C_Si at the TiSi(010)/Si(110) interface, 1.59×10¹⁴ per cm² by DFT-HSE06 (remark: another sort of site lies lower; the contact is strongly strained; an idealized interface; the same calculation in r2SCAN failed its lab check) => energy difference ΔE for Si-site substitution in bulk-like Si, measured from the main interface site 0.83 eV, site energy when replacing a host atom in the third silicon atomic layer, with the main interface site taken as zero 0.58 eV, energy at the Si site in the second atomic layer of TiSi relative to the main interface site 0.00 eV, dopant energy on the Si sublattice deep inside TiSi, relative to the primary interface site 1.24 eV
film of cubic SrF$_{2}$(111) on hexagonal WC(10-10) by r²SCAN+rVV10 (remark: this method missed its lab check) => total (electronic + ionic) out-of-plane dielectric constant of the film 6.39
TiN on CdZnTe2(110) by r²SCAN with HSE06 band edges (remark: this method failed a lab check: a barrier's change between two contacts on one III–V crystal; this method failed a lab check: a barrier's change between two nitrides or other such compounds on Si or Ge) => barrier height Φ$_{Bn}$ 0.44 eV, barrier height Φ$_{Bp}$ 1.03 eV
film of fcc Pd(100) on cubic In$_{2}$O$_{3}$(100) by r²SCAN+rVV10 => shortest interfacial contact distance 1.99 Å
HfW$_{2}$/diamond(100) interface by r²SCAN with HSE06 band edges (remark: this method failed its lab check) => barrier height Φ$_{Bn}$ 3.95 eV, barrier height Φ$_{Bp}$ 1.34 eV
a-HfO$_{2}$ covered by largely disordered CdTc, with 2 O/nm² at the interface by DFT-r2SCAN (remark: a learned potential made the glass; this method failed its lab check) => effective work function (EWF) 4.395 eV
a-Al$_{2}$O$_{3}$ covered by crystalline HfScN$_{2}$, with 4.5 O/nm² at the interface by r²SCAN with HSE06 band edges (remark: a learned potential made the glass; doubtful) => barrier height Φ$_{Bp}$ 3.593 eV
film of β-Mo$_{2}$N(001) on trigonal PtS$_{2}$(0001) by r²SCAN+rVV10 => shortest interfacial contact distance 2.43 Å, interfacial dipole -1.57 eV
a-HfO$_{2}$ covered by Mo$_{3}$Ni by r²SCAN with HSE06 band edges (remark: a learned potential made the glass; doubtful) => barrier height Φ$_{Bp}$ 3.88 eV
Pt$_{2}$Si(101) (ThH2 structure)–Al(111) interface by r²SCAN+rVV10 => interfacial distance 1.76 Å
film of cubic YSe(100) on cubic CdS(100) by r²SCAN+rVV10 => shortest interfacial contact distance 2.83 Å, interfacial dipole -0.98 eV
film of olivine-type Ca$_{2}$GeO$_{4}$(100) on tetragonal Bi$_{2}$O$_{2}$Se(112) by r²SCAN+rVV10 => interface separation energy 1.26 J m⁻², shortest interfacial contact distance 2.29 Å, interfacial dipole -1.60 eV
tetragonal HgCdTe$_{2}$(001) [zincblende (100)]/orthorhombic CaSc$_{2}$O$_{4}$(001) stack by r²SCAN+rVV10 with HSE06 band edges => hole barrier from HgCdTe$_{2}$ into CaSc$_{2}$O$_{4}$ 2.02 eV, electron barrier from CaSc$_{2}$O$_{4}$ into HgCdTe$_{2}$ -2.75 eV
film of tetragonal TaP(101) on tetragonal Ba$_{2}$TiSi$_{2}$O$_{8}$(110) by r²SCAN+rVV10 => shortest interfacial contact distance 1.94 Å
Ca-terminated CaSnO$_{3}$(010) (orthorhombic perovskite structure)–Pd(001) interface by r²SCAN+rVV10 => interfacial distance 2.31 Å
orthorhombic GeSe(100)/fluorite-type HgF$_{2}$(111) stack by r²SCAN+rVV10 with HSE06 band edges => hole barrier from GeSe into HgF$_{2}$ 2.27 eV, electron barrier from HgF$_{2}$ into GeSe 1.12 eV
film of GeO$_{2}$ on Ge(100) by r²SCAN+rVV10 (remark: not checked against measurements) => total (electronic + ionic) out-of-plane dielectric constant of the film 4.81
hexagonal Hf$_{2}$S(10-10) on tetragonal PtS(100) by r²SCAN+rVV10 with HSE06 band edges (remark: this method failed a lab check: a barrier's change between two metals on one substrate) => barrier height Φ$_{Bn}$ 1.16 eV, barrier height Φ$_{Bp}$ 0.41 eV
Ta3Sn on InGaP2(001) by DFT-r2SCAN => interfacial energy σ 0.34 J m⁻²
Sb in place of Si at the interface of TiSi(010) on Si(110), 1.59×10¹⁴ per cm² by DFT-r2SCAN (remark: the contact is strongly strained; an idealized interface; this method failed its lab check) => segregation energy relative to bulk silicon -1.40 eV, E$_{seg}$ (relative to bulk TiSi) -2.34 eV, energy to move the dopant from the silicon interior to the TiSi interior 0.94 eV
junction between Hg$_{0.375}$Zn$_{0.625}$S$_{0.3125}$Te$_{0.6875}$ and In$_{0.8125}$Ga$_{0.1875}$P$_{0.5}$Sb$_{0.5}$ on GaSb(110) by HSE06 + spin-orbit coupling (remark: this method failed a lab check: barrier for electrons) => electron barrier from Hg$_{0.375}$Zn$_{0.625}$S$_{0.3125}$Te$_{0.6875}$ into In$_{0.8125}$Ga$_{0.1875}$P$_{0.5}$Sb$_{0.5}$ 0.056 eV
tetragonal Nb$_{5}$Se$_{4}$(100) on orthorhombic LaYO$_{3}$(100) by r²SCAN+rVV10 with HSE06 band edges (remark: this method failed a lab check: a barrier's change between two metals on one substrate) => barrier height Φ$_{Bn}$ 2.90 eV, barrier height Φ$_{Bp}$ 3.46 eV
substitutional B on Ge or Si sites at the Ge/Si(110) interface, 0.8×10¹⁴ per cm² by DFT-r2SCAN => segregation energy relative to bulk silicon -0.30 eV, segregation energy relative to bulk germanium 0.10 eV
GaAs0.1875Sb0.8125/In0.3125Al0.25Ga0.4375As0.4375Sb0.5625 on InAs(001) by HSE06 + spin-orbit coupling => electron barrier from GaAs$_{0.1875}$Sb$_{0.8125}$ into In$_{0.3125}$Al$_{0.25}$Ga$_{0.4375}$As$_{0.4375}$Sb$_{0.5625}$ 0.047 eV, hole barrier from GaAs$_{0.1875}$Sb$_{0.8125}$ into In$_{0.3125}$Al$_{0.25}$Ga$_{0.4375}$As$_{0.4375}$Sb$_{0.5625}$ 0.261 eV, computed energy gap of GaAs$_{0.1875}$Sb$_{0.8125}$ 0.422 eV, computed energy gap of In$_{0.3125}$Al$_{0.25}$Ga$_{0.4375}$As$_{0.4375}$Sb$_{0.5625}$ 0.729 eV